Calculated properties

According to LAK, the (112̄0) face of h-ScN (5.5 Å thin film) has a valence band maximum below the vacuum level of 3.40 eV.
At the PBEsol level, a neutral native nitrogen interstitial in ordered Sc₀.₅Al₀.₅N in R3̄m, no. 166 (calculated in a cell of 32 atoms) shows a calculated E_LUMO − E_HOMO of 0.000 eV.